First-principles data

## Mo_Rh at the Σ3 (111)[1-10] STGB in CsCl-type RhAl, A = 0.61 nm² per solute
PBEsol results
remark: not checked against measurements
segregation energy from a substitutional site in bulk RhAl (negative if bound) (most stable site): -0.59 eV

## S replacing Al at the coincidence interface of RhAl(110) with O-terminated α-quartz SiO2(0001), substituting for Al 0.2 Å from the interface plane, towards the SiO2, one solute atom per 1.25 nm², matched at 10:6 surface cells, rotated by 0°, SiO2 strained by 0.9% and -1.1%
r²SCAN results
remark: not checked against measurements; an idealized interface, with no sites tried inside the SiO2; the partner has distorted; a lower structure may exist; the solute relaxes over 1 Å off that site
segregation energy from a substitutional site in bulk RhAl (negative if bound): -2.30 eV